Calculated properties

N4NbTaTi2 [R3m, No. 160]
functional: PET-OMAD-S (machine-learned potential)
B_0: 284 GPa